Calculated properties

Formula & Symmetry & System & Functional & Result \\
\hline
tantalum(III) nitride & P$\bar{6}$2m, #189 & (0001) biaxial strain, ε = -3% & DFT (LDA) & density of electronic states g(E) within roughly 0.2 eV on either side of the Fermi level 0.090 states/eV per atom; total energy per atom referenced to zero strain 46.86 meV/atom; ⟨σ$_{∥}$⟩ (tension positive) -23.47 GPa \\
MoTaS$_{2}$Se$_{2}$ & P$\bar{6}$m2, #187 & - & PBE+D3(BJ) & density of electronic states g(E) within roughly 0.2 eV on either side of the Fermi level 0.451 states/eV per atom \\